Simulation summary

Crystal	Symmetry	System	Method	Mean density of states in a window of roughly ±0.4 eV centred on E_F [states/eV per atom]
Pd₆Si₂Ge	P3, No. 143	neutral Pd monovacancy (V_Pd) (4-fold site), simulation box of 27 atoms	DFT-PBEsol	0.232
R8 Ge	R-3	Si substituting for Ge (site 1 of 2), 1 in 32	GFN1-xTB (tight binding)	0.145
B2 nickel monoaluminide	Pm-3m, No. 221	Ge substitutional on Al (Ge_Al), 1/16 substitution	DFT (LDA)	0.390
TiCoSi	P31m	-	DFT-PBE	0.735
monoclinic Nb₆C₅	-	-	BLYP	0.346
WMoCuAl₅	Cmmm, No. 65	neutral Cu monovacancy (V_Cu), 32-atom supercell, +1.5% in-plane biaxial strain, (110)-oriented in the ordered crystal's frame	rev-vdW-DF2	0.213
PbGe₇	P3m1, No. 156	neutral Pb monovacancy (V_Pb), simulation box of 32 atoms	DFT (LDA)	0.282
TaWS₄	P-6m2, No. 187	-	DFT (LDA)	0.334